{"formula": "bare Si(111), with adatoms and rest atoms (2×2)", "case": "reacted CO (inserted into a surface Si-Si bond), coverage 0.65 per nm²", "xc": "r²SCAN on r²SCAN+rVV10 geometries", "remark": "the real surface's full reconstruction is left out; other products may be lower", "shift of the vacuum level by the adsorbate (relative to the adsorbate-free surface) [eV]": 0.20}
{"formula": "bare monoclinic HfO2(001)", "case": "intact adsorbed AlMe2Cl, coverage 0.95 per nm²", "xc": "r²SCAN on r²SCAN+rVV10 geometries", "remark": "the surface is metastable, as it has a lower form; a bond of the surface opens", "shift of the vacuum level by the adsorbate (relative to the adsorbate-free surface) [eV]": 0.32}